Simulation summary

* SiO2 in C2, +2% biaxial strain in the (001) plane: non-SCC DFTB (tight binding) energy relative to the unstrained cell 5.051 meV/atom, mean in-plane stress, positive in tension 2.501 GPa
* GaAl2As3 in P3m1, +1% biaxial strain in the (0001) plane: SevenNet-0 (machine-learned potential) energy relative to the unstrained cell 1.884 meV/atom, mean in-plane stress, positive in tension 1.256 GPa
* monoclinic MgZn2O3 in C2/m, -0.75% biaxial strain in the (001) plane: rigid-ion Morse (force field) energy relative to the unstrained cell 1.239 meV/atom, mean in-plane stress, positive in tension -2.918 GPa
* HgZnSe2 in P3m1, +2% biaxial strain in the (0001) plane, other dimensions held: Stillinger-Weber (force field) energy relative to the unstrained cell 9.082 meV/atom, mean in-plane stress, positive in tension 2.768 GPa
* orthorhombic SnSi4C5 in Imm2, -1% biaxial strain in the (001) plane: GFN1-xTB (tight binding) energy relative to the unstrained cell 2.437 meV/atom, mean in-plane stress, positive in tension -3.400 GPa
* orthorhombic CoNi3Si8 in Pmmm, -1.5% biaxial strain in the (001) plane: GFN1-xTB (tight binding) energy relative to the unstrained cell 2.338 meV/atom, mean in-plane stress, positive in tension -1.724 GPa
* monoclinic In3Ga4AlAs8 in Pm, -1% biaxial strain in the (001) plane: PET-OMat-S (machine-learned potential) energy relative to the unstrained cell 1.913 meV/atom, mean in-plane stress, positive in tension -1.159 GPa
* orthorhombic La2Cl3I3 in Amm2, +1.5% uniaxial strain along [100], other dimensions held: optB88-vdW energy relative to the unstrained cell 1.172 meV/atom, uniaxial stress, positive in tension 0.739 GPa